Simulation summary

InGa2AlO6 [C2/c] by r2SCAN+rVV10 → modulus of elasticity in shear 79 GPa, Young's modulus 207 GPa
AsScTe [Pnma] by r2SCAN+D4 → K_0 76 GPa